Computed values

rev-vdW-DF2 gives GeSb2S4 (space group R3m) a unit cell dimension a of 3.864 Å, a lattice constant c of 37.70 Å, a mass per unit volume of 4.541 g/cm3, an avg. NN distance rNN of 2.660 Å and a shortest Ge–X distance (X any atom) of 2.522 Å.